| Compound | Case | Functional | Remark | Result |
|---|---|---|---|---|
| gaseous Ru(C2Me2)(CO)3 | name: (2-butyne)tricarbonylruthenium | binary-encounter-Bethe (BEB) theory on G0W0 levels//ωB97X-D3(BJ) | not checked against measurements | Maxwell-averaged electron ionisation rate coefficient ⟨σv⟩ at T_e = 2 eV 8.8e-16 m³/s; Maxwell-averaged electron ionisation rate coefficient ⟨σv⟩ at T_e = 3 eV 6e-15 m³/s; Maxwell-averaged electron ionisation rate coefficient ⟨σv⟩ at T_e = 5 eV 3.5e-14 m³/s; Maxwell-averaged electron ionisation rate coefficient ⟨σv⟩ at T_e = 10 eV 1.7e-13 m³/s |
| gaseous HfCpF | name: (cyclopentadienyl)fluorohafnium | binary-encounter-Bethe (BEB) theory on G0W0 levels//ωB97X-D3(BJ) | not checked against measurements; spin-contaminated | Maxwell-averaged electron ionisation rate coefficient ⟨σv⟩ at T_e = 2 eV 1.9e-15 m³/s; Maxwell-averaged electron ionisation rate coefficient ⟨σv⟩ at T_e = 3 eV 9e-15 m³/s; Maxwell-averaged electron ionisation rate coefficient ⟨σv⟩ at T_e = 5 eV 3.8e-14 m³/s; Maxwell-averaged electron ionisation rate coefficient ⟨σv⟩ at T_e = 10 eV 1.5e-13 m³/s |
| gaseous PhCF3 | name: trifluoromethylbenzene | binary-encounter-Bethe (BEB) theory on G0W0 levels//ωB97X-D3(BJ) | not checked against measurements | Maxwell-averaged electron ionisation rate coefficient ⟨σv⟩ at T_e = 2 eV 3.2e-16 m³/s; Maxwell-averaged electron ionisation rate coefficient ⟨σv⟩ at T_e = 3 eV 2.7e-15 m³/s; Maxwell-averaged electron ionisation rate coefficient ⟨σv⟩ at T_e = 5 eV 1.8e-14 m³/s; Maxwell-averaged electron ionisation rate coefficient ⟨σv⟩ at T_e = 10 eV 1e-13 m³/s |
| gaseous BF3(NCMe) | name: (acetonitrile)trifluoroboron | binary-encounter-Bethe (BEB) theory on Hartree-Fock orbitals with an ωB97M-V threshold | not checked against measurements; its ionization threshold is unsure | Maxwell-averaged electron ionisation rate coefficient ⟨σv⟩ at T_e = 2 eV 2.6e-17 m³/s; Maxwell-averaged electron ionisation rate coefficient ⟨σv⟩ at T_e = 3 eV 4.3e-16 m³/s |
| gaseous VO | name: vanadium monoxide | binary-encounter-Bethe (BEB) theory on G0W0 levels//ωB97X-D3(BJ) | not checked against measurements | Maxwell-averaged electron ionisation rate coefficient ⟨σv⟩ at T_e = 2 eV 5.8e-16 m³/s; Maxwell-averaged electron ionisation rate coefficient ⟨σv⟩ at T_e = 3 eV 3.1e-15 m³/s; Maxwell-averaged electron ionisation rate coefficient ⟨σv⟩ at T_e = 5 eV 1.4e-14 m³/s; Maxwell-averaged electron ionisation rate coefficient ⟨σv⟩ at T_e = 10 eV 5.4e-14 m³/s |
| gaseous TaI5 | name: tantalum pentaiodide | binary-encounter-Bethe (BEB) theory on G0W0 levels//ωB97X-D3(BJ) | not checked against measurements | Maxwell-averaged electron ionisation rate coefficient ⟨σv⟩ at T_e = 2 eV 2.2e-15 m³/s; Maxwell-averaged electron ionisation rate coefficient ⟨σv⟩ at T_e = 3 eV 1.5e-14 m³/s; Maxwell-averaged electron ionisation rate coefficient ⟨σv⟩ at T_e = 5 eV 7.7e-14 m³/s; Maxwell-averaged electron ionisation rate coefficient ⟨σv⟩ at T_e = 10 eV 3.2e-13 m³/s |
| gaseous As(vinyl) | name: vinylarsenic | binary-encounter-Bethe (BEB) theory on G0W0 levels//ωB97X-D3(BJ) | not checked against measurements | Maxwell-averaged electron ionisation rate coefficient ⟨σv⟩ at T_e = 2 eV 5.4e-16 m³/s; Maxwell-averaged electron ionisation rate coefficient ⟨σv⟩ at T_e = 3 eV 3.5e-15 m³/s; Maxwell-averaged electron ionisation rate coefficient ⟨σv⟩ at T_e = 5 eV 1.8e-14 m³/s; Maxwell-averaged electron ionisation rate coefficient ⟨σv⟩ at T_e = 10 eV 8e-14 m³/s |
| gaseous IrOBr2 | name: dibromooxoiridium | binary-encounter-Bethe (BEB) theory on G0W0 levels//ωB97X-D3(BJ) | not checked against measurements | Maxwell-averaged electron ionisation rate coefficient ⟨σv⟩ at T_e = 2 eV 4.5e-16 m³/s; Maxwell-averaged electron ionisation rate coefficient ⟨σv⟩ at T_e = 3 eV 3.7e-15 m³/s; Maxwell-averaged electron ionisation rate coefficient ⟨σv⟩ at T_e = 5 eV 2.3e-14 m³/s; Maxwell-averaged electron ionisation rate coefficient ⟨σv⟩ at T_e = 10 eV 1.2e-13 m³/s |
| gaseous IrO | name: iridium monoxide | binary-encounter-Bethe (BEB) theory on Hartree-Fock orbitals with an ωB97M-V threshold | not checked against measurements; a ground state's spin is unsure | Maxwell-averaged electron ionisation rate coefficient ⟨σv⟩ at T_e = 2 eV 2.8e-16 m³/s; Maxwell-averaged electron ionisation rate coefficient ⟨σv⟩ at T_e = 3 eV 2e-15 m³/s |
| gaseous ZnMe(OSiH3) | name: methyl(siloxo)zinc | binary-encounter-Bethe (BEB) theory on G0W0 levels//ωB97X-D3(BJ) | not checked against measurements | Maxwell-averaged electron ionisation rate coefficient ⟨σv⟩ at T_e = 2 eV 2.1e-16 m³/s; Maxwell-averaged electron ionisation rate coefficient ⟨σv⟩ at T_e = 3 eV 2e-15 m³/s; Maxwell-averaged electron ionisation rate coefficient ⟨σv⟩ at T_e = 5 eV 1.4e-14 m³/s; Maxwell-averaged electron ionisation rate coefficient ⟨σv⟩ at T_e = 10 eV 7.6e-14 m³/s |
| gaseous InCl3(OMe2) | name: trichloro(dimethyl ether)indium | binary-encounter-Bethe (BEB) theory on G0W0 levels//ωB97X-D3(BJ) | not checked against measurements | Maxwell-averaged electron ionisation rate coefficient ⟨σv⟩ at T_e = 2 eV 3.8e-16 m³/s; Maxwell-averaged electron ionisation rate coefficient ⟨σv⟩ at T_e = 3 eV 3.7e-15 m³/s; Maxwell-averaged electron ionisation rate coefficient ⟨σv⟩ at T_e = 5 eV 2.7e-14 m³/s; Maxwell-averaged electron ionisation rate coefficient ⟨σv⟩ at T_e = 10 eV 1.4e-13 m³/s |
| gaseous Ni(vtms)(CO)3 | name: tricarbonyl(vinyltrimethylsilane)nickel | binary-encounter-Bethe (BEB) theory on G0W0 levels//ωB97X-D3(BJ) | not checked against measurements | Maxwell-averaged electron ionisation rate coefficient ⟨σv⟩ at T_e = 2 eV 8.2e-16 m³/s; Maxwell-averaged electron ionisation rate coefficient ⟨σv⟩ at T_e = 3 eV 5.9e-15 m³/s; Maxwell-averaged electron ionisation rate coefficient ⟨σv⟩ at T_e = 5 eV 3.7e-14 m³/s; Maxwell-averaged electron ionisation rate coefficient ⟨σv⟩ at T_e = 10 eV 2e-13 m³/s |
| gaseous Hf(NEtMe) | name: (ethylmethylamido)hafnium | binary-encounter-Bethe (BEB) theory on G0W0 levels//ωB97X-D3(BJ) | not checked against measurements | Maxwell-averaged electron ionisation rate coefficient ⟨σv⟩ at T_e = 2 eV 3.6e-15 m³/s; Maxwell-averaged electron ionisation rate coefficient ⟨σv⟩ at T_e = 3 eV 1.5e-14 m³/s; Maxwell-averaged electron ionisation rate coefficient ⟨σv⟩ at T_e = 5 eV 5.4e-14 m³/s; Maxwell-averaged electron ionisation rate coefficient ⟨σv⟩ at T_e = 10 eV 1.8e-13 m³/s |
| gaseous Zr(allyl)Cl3 | name: (allyl)trichlorozirconium | binary-encounter-Bethe (BEB) theory on G0W0 levels//ωB97X-D3(BJ) | not checked against measurements | Maxwell-averaged electron ionisation rate coefficient ⟨σv⟩ at T_e = 2 eV 5.3e-16 m³/s; Maxwell-averaged electron ionisation rate coefficient ⟨σv⟩ at T_e = 3 eV 4.6e-15 m³/s; Maxwell-averaged electron ionisation rate coefficient ⟨σv⟩ at T_e = 5 eV 3.1e-14 m³/s; Maxwell-averaged electron ionisation rate coefficient ⟨σv⟩ at T_e = 10 eV 1.6e-13 m³/s |
| gaseous MgCpBr | name: bromo(cyclopentadienyl)magnesium | binary-encounter-Bethe (BEB) theory on G0W0 levels//ωB97X-D3(BJ) | not checked against measurements | Maxwell-averaged electron ionisation rate coefficient ⟨σv⟩ at T_e = 2 eV 7.5e-16 m³/s; Maxwell-averaged electron ionisation rate coefficient ⟨σv⟩ at T_e = 3 eV 5.4e-15 m³/s; Maxwell-averaged electron ionisation rate coefficient ⟨σv⟩ at T_e = 5 eV 3.2e-14 m³/s; Maxwell-averaged electron ionisation rate coefficient ⟨σv⟩ at T_e = 10 eV 1.5e-13 m³/s |
| gaseous AlH(OMe)2 | name: hydridodimethoxoaluminium | binary-encounter-Bethe (BEB) theory on G0W0 levels//ωB97X-D3(BJ) | not checked against measurements | Maxwell-averaged electron ionisation rate coefficient ⟨σv⟩ at T_e = 2 eV 2.1e-16 m³/s; Maxwell-averaged electron ionisation rate coefficient ⟨σv⟩ at T_e = 3 eV 2e-15 m³/s; Maxwell-averaged electron ionisation rate coefficient ⟨σv⟩ at T_e = 5 eV 1.5e-14 m³/s; Maxwell-averaged electron ionisation rate coefficient ⟨σv⟩ at T_e = 10 eV 8.2e-14 m³/s |